| Crystal | System | Functional | Remark | Result |
|---|---|---|---|---|
| β-Si<sub>3</sub>N<sub>4</sub>(0001) with a mixed termination of 6.0 NH<sub>2</sub> nm⁻² and 6.0 NH nm⁻² | etch step (*N)SiF3 + CHF3(g) → *N(CHF2) + SiF4(g) (CHF3 breaking the last Si-N back bond; once the site has reacted with 2 HF), 1.50 nm² cell | HSE06-D3(BJ)//r²SCAN+rVV10 with a CCSD(T) cluster correction | not checked against measurements; a better way to the gas may need less | desorption energy of the gaseous product 0.37 eV |
| rutile (TiO<sub>2</sub>) | substitutional Tc impurity at the Ti site, charge -1, spin 1, about D2h symmetry, nucleus: Ti with 6 O at 1.92 to 1.98 Å, 3.6 Å from the atom with the most spin, mean of 4 alike | r²SCAN on HSE06 geometries | - | net spin on the atom (in its Voronoi cell) 0.004 electrons |
| clean c-TaN(100) with a distorted structure | C atom (bonded to H, O and 2 C; one of 4 alike) of intact adsorbed Ti(OiPr)4, coverage 0.65 per nm² | r²SCAN ΔSCF on r²SCAN+rVV10 geometries | not checked against measurements; the thin slab distorts; the surface is metastable, as it has a lower form; the slab is probably too thin, so it may be 0.4 eV off | initial-state part of the C 1s shift (relative to C bonded to H, O and 2 C in gaseous Ti(OiPr)4, after adding the adsorbate-free surface's work function) 0.76 eV |
| amorphous phase of In-Ga-Zn-O with 1:4:1 cation stoichiometry | O atom (bonded to 2 Ga and 1 Zn; 2.50 Å from the defect) at interstitial H (charge -1; as H on metal; nearest metals Ga at 1.6 Å, Zn at 1.8 Å, Ga at 2.8 Å, Ga at 2.9 Å and In at 3.1 Å) | HSE06 on r²SCAN geometries | such values missed their lab check; a learned potential made the glass; usually not the lowest form at this charge; includes a lasting rearrangement of the glass | quadrupole coupling C_Q of ¹⁷O 5.24 MHz |